ordered ZnSn0.5Ge0.5As2 [C2, no. 5] / sX-LDA / calculated bandgap 0.70 eV
V2CuNi5 [Cmmm] / SevenNet-l3i5 (machine-learned potential) / VRH shear modulus G 62.99 GPa / modulus of elasticity (Hill average) 171.2 GPa / highest Γ-point phonon frequency of the simulation cell 289.8 cm-1 / Poisson's ratio (Voigt–Reuss–Hill average) 0.359 / longitudinal sound velocity vl (polycrystalline) 5.812 km s⁻¹ / shear sound speed (polycrystalline) 2.724 km s⁻¹
WAl5 [P6322], Fe substituting for W, 1 in 6 / r²SCAN / substitution energy E_sub 1.20 eV
ordered Zr0.5Ti0.5Te2 [P2/m, no. 10], Na-for-Ti substitution (Na_{Ti}), 1 in 4 / r²SCAN+D3(BJ) / substitution energy E_sub 2.04 eV
CoAg2Cu3 [P-3m1], (10-10) surface, 6.9 Å film / HSE (remark: doubtful: the cells may be in different spin or electronic states, so their differences needn't come from the stated change) / density of states N(E) averaged over approximately EF ± 0.2 eV 0.247 states/eV per atom / spin polarisation near the Fermi level -12.87 % / maximum atom-resolved spin moment 2.131 Bohr magnetons
B2S2O9 [C2, no. 5], two-dimensional structure, 3 layers / rVV10 / energy of cleavage 0.29 J/m²
Ta5Mo3 (010) [C2/m, no. 12], 6.4 Å film / GGA-PBEsol / density of states N(E) averaged over approximately EF ± 0.2 eV 1.229 states/eV per atom
RaSb2O6 [P-31m], (10-11) surface, 11.0 Å film / DFT-LDA / calculated minimum vertical band gap 2.423 eV
ordered AlAs0.6Sb0.4 [Cm, no. 8], Sn-for-Sb substitution (Sn_{Sb}) (site 1 of 2), 1 in 6 / r²SCAN / substitution energy E_sub 1.44 eV
Pd7Cu4In [P-1] / SevenNet-0 (machine-learned potential) / bulk elastic modulus 149 GPa
Pt2AuSn4, slab cut parallel to the (0001) plane, about 9 Å thick (on the ordered crystal's own axes), with Si for the outermost Sn / GGA-PBEsol / mean distance to the closest neighbouring atom 2.658 Å / geometric thickness (center to center of the outermost atoms) 6.407 Å / distance from a substituted site to the nearest host atom in the film 2.575 Å
SrAu2AgZn2 [P-3m1, no. 164], neutral Au-on-Ag antisite (Au_{Ag}), 36-atom cell / HISS (remark: doubtful) / density of states N(E) averaged over approximately EF ± 0.4 eV 0.347 states/eV per atom
LaPtCu4 [F-43m, no. 216] / HSE / density of states N(E) averaged over approximately EF ± 0.4 eV 0.393 states/eV per atom
La5GeSi2 [Fmmm, no. 69], neutral Si-on-Ge antisite (Si_{Ge}), 32-atom cell, from the pure elements / r²SCAN / defect formation enthalpy ΔHf 0.30 eV
V2CoNi2Si4 [P3m1, no. 156], neutral Ni monovacancy (v_{Ni}) (next to 7 Si and 1 V), 36-atom cell / r²SCAN (remark: doubtful: the cells may be in different spin or electronic states, so their differences needn't come from the stated change) / spin polarisation near the Fermi level 27.95 % / total spin moment per cell 7.329 Bohr magnetons / maximum atom-resolved spin moment 1.666 Bohr magnetons
ordered NiZr0.625Ti0.375 [I4/mmm, no. 139] / PBEsol+DMFT / maximum PM-phase persistent d-shell moment 0.911 Bohr magnetons / largest equal-time local magnetic moment of any d shell 1.818 Bohr magnetons / quasiparticle mass enhancement factor m*/mb 1.395
MoPd2Ge3 (010) [Pmc2_1, no. 26], 9.3 Å film / HSE12s / E_vac − EF 4.22 eV
WIr3 [Pm-3m, no. 221], Ta-for-W substitution (Ta_{W}), 1 in 8 / r²SCAN / substitution energy E_sub -1.93 eV
ordered PtSSe0.6Te0.4 [P3m1, no. 156], neutral Te monovacancy (V_{Te}) (site 2 of 2), 45-atom cell, from the pure elements / SCAN+rVV10 (remark: doubtful: it includes the strain energy of another functional's geometry) / defect formation enthalpy ΔHf 1.73 eV
NbPt3Al2 (101) [P4/mmm, no. 123], 10.9 Å film / DFT-LDA / E_vac − EF 4.76 eV
V5Ir (100) [Cmmm, no. 65], 8.5 Å film / vdW-DF2 (remark: doubtful: it includes the strain energy of another functional's geometry) / E_surf 2.21 J/m²
ordered Mg0.25Hg0.5Zn0.25Te (11-20) [R3m, no. 160], 4.5 Å film / GGA-PBEsol / E_surf 0.20 J/m²
BeHg2Te3 (100) [Cmc2_1, no. 36], 13.1 Å film / DFT-LDA (remark: doubtful: it includes the strain energy of another functional's geometry) / E_surf 0.30 J/m²
stannite silver zinc tin sulfide, Se-for-Ag substitution (Se_{Ag}), 1 in 10 / r²SCAN+D3(BJ) / substitution energy E_sub 2.34 eV
BaNiGe [Pnma], (010) surface, 4.2 Å film / r²SCAN+rVV10 / IP 2.56 eV
AgCd2TlS4 [I-42m, no. 121], Cl-for-S substitution (Cl_{S}), 1 in 16 / r²SCAN / substitution energy E_sub -0.25 eV
Hf3GaN2 [P6_3/mmc, no. 194], P-for-N substitution (P_{N}), 1 in 16 / r²SCAN / density of states N(E) averaged over approximately EF ± 0.4 eV 0.344 states/eV per atom
Ta2Sn3Se10 [P-1], In substituting for Sn (site 1 of 2), 1 in 6 / r²SCAN+D3(BJ) / lattice parameter a 3.690 Å / b 7.225 Å / c-axis lattice parameter 14.45 Å / mean dopant-site bond length (CN = 6) 2.744 Å / volume change per atom 0.158 %
CuSnSbSe3 (010) [P2_1/m, no. 11], 8.0 Å film / HSE / calculated minimum vertical band gap 1.157 eV
PbSnS2 [P3m1], neutral Pb vacancy, 36-atom cell / r²SCAN+rVV10 / density of states N(E) averaged over approximately EF ± 0.4 eV 0.246 states/eV per atom
Cu2MnGaSe4 [I-42m, no. 121] / GGA-PBEsol / density of states N(E) averaged over approximately EF ± 0.4 eV 0.338 states/eV per atom / spin polarisation near the Fermi level 69.73 % / maximum atom-resolved spin moment 3.834 Bohr magnetons
SrIn2N2 (11-20) [P6_3/mmc, no. 194], 5.2 Å film / GGA-PBEsol / E_vac − EF 3.38 eV